According to r2SCAN meta-GGA, the (101) surface of scheelite-type LuVO4 in I41/a (13.5 Å film) has a surface energy of 1.13 J/m2.
According to HSE12, the (001) surface of VSnS4 in P21/c (9.3 Å film) (remark: doubtful: this k-mesh is coarse for a metal) has an E_vac − EF of 4.78 eV.